Calculated properties

According to HSEsol, Sr2AlFeO6 (P4/mmm) has a magnetic moment of 0.34 Bohr magnetons per atom.